At the DFT-r2SCAN level, ScNi2Al (space group Fm-3m) shows a lightness (L*) of 71, an a* of -1, a CIELAB b* of 0.00 and a C* value in CIELAB color space of 1. At the DFT-r2SCAN level, Ti8Al2C3N3 (space group P-3m1) shows a lightness (L*) of 79, an a* of 2, a CIELAB b* of 7 and a C* value in CIELAB color space of 7. At the DFT-r2SCAN level, Ca3Ga2Al9 (space group Immm) shows a lightness (L*) of 85, an a* of 0.00, a CIELAB b* of -3 and a C* value in CIELAB color space of 3. At the r²SCAN+rVV10 level, CaLaBi (space group I4/mmm) shows a lightness (L*) of 66, an a* of -4, a CIELAB b* of -4 and a C* value in CIELAB color space of 6. According to DFT-r2SCAN, Y2ScIn (space group Imm2) has a lightness (L*) of 78, an a* of -4, a CIELAB b* of 4 and a C* value in CIELAB color space of 6. At the DFT-r2SCAN level, Pt2AlSn (space group P21/m) shows a lightness (L*) of 77, an a* of 3, a CIELAB b* of 5 and a C* value in CIELAB color space of 6. At the DFT-r2SCAN level, Pd2PtAl2 (space group Cmc21) shows a lightness (L*) of 79, an a* of 2, a CIELAB b* of 4 and a C* value in CIELAB color space of 5. According to DFT-r2SCAN, MgGaSn2 (space group P4/mmm) has a lightness (L*) of 93, an a* of 0.00, a CIELAB b* of 1 and a C* value in CIELAB color space of 1.